Calculated properties

According to r²SCAN+rVV10, the reaction Ge-H* + SiH(NMe2)3 → Ge-NMe2* + SiH2(NMe2)2 (ligand's swap with surface hydrogen) on H-terminated Ge(100)-(2×1) with one H per dimer atom (in-plane supercell area 1.28 nm²) (remark: not checked against measurements; a lower path may exist) has an activation barrier (from the adsorbed state) of 1.36 eV, a transition-state energy (relative to the separated reactants) of 0.80 eV, a reverse barrier (from the adsorbed products) of 0.67 eV and an overall barrier (largest rise from any state to a later one, desorption included) of 1.36 eV.
According to rev-vdW-DF2//r²SCAN+rVV10, the etch step CF4(g) → CF3 (on 1 O) + F (on 1 Sn) (CF4 breaking its C-F bond) on clean rutile SnO<sub>2</sub>(110) surface (A<sub>cell</sub> = 1.29 nm²) (remark: not checked against measurements; sensitive to the slab's thickness) has an activation barrier (from the adsorbed state) of 1.79 eV, a transition-state energy (relative to the separated reactants) of 1.47 eV, a reverse barrier of 3.17 eV and an overall barrier (largest rise from any state to a later one) of 1.79 eV.
According to PBE0-D3(BJ) on r²SCAN+rVV10 geometries, the reaction Si-O + H2O → Si-OH + H-O of one molecule with one Si-O bond in TiSi<sub>2</sub>O<sub>6</sub> with an amorphous structure (3 typical bonds, averaged) (remark: barely checked against measurements; a learned potential made the glass; probably about 0.2 eV too low, to judge by coupled cluster on molecules; the search is unsure in glasses with a metal; at some sites the attacked bond doesn't fully break; at some sites a higher saddle may lie on the way; at some sites it includes the molecule's move from another atom, where it may react more easily) has an activation barrier (from the molecule's lowest state beside the bond) of 1.78 eV.
According to HSE06-D3(BJ)//r²SCAN+rVV10, the reaction O-Ni(acac)* + HCOOH → O-Ni(O2CH)* + Hacac (co-reactant's ligand exchange; following O-H* + Ni(acac)2 → O-Ni(acac)* + Hacac; the grafted Ni is bonded to one O and one OH of the surface) on α-cristobalite SiO<sub>2</sub>(101) terminated by 4.9 non-geminal single silanol groups per nm² (in-plane supercell area 1.63 nm²) (remark: r2SCAN+rVV10 missed its lab check on barriers) has an activation barrier (from the adsorbed state) of 0.99 eV, a transition-state energy (relative to the separated reactants) of -0.17 eV, a reverse barrier (from the adsorbed products) of 0.05 eV and an overall barrier (largest rise from any state to a later one, desorption included) of 1.94 eV.